First-principles data

hexagonal GaN(10-10)/SrO2(001) interface by r2SCAN+rVV10 → work of separation 0.819 J/m², shortest distance across 1.98 Å, interface dipole 1.61 eV
Cu3VSe4(110)/BiAlO3(11-20) interface by r2SCAN+rVV10 → shortest distance across 1.89 Å
Fm-3m LaP(100) on I-42d AgAlSe2(101) by r2SCAN+rVV10 → work of separation 0.949 J/m², shortest distance across 2.40 Å, interface dipole -1.50 eV
CaZn2P2(10-11)/SnO2(100) interface by r2SCAN+rVV10 → work of separation 0.819 J/m², shortest distance across 2.08 Å, interface dipole -1.68 eV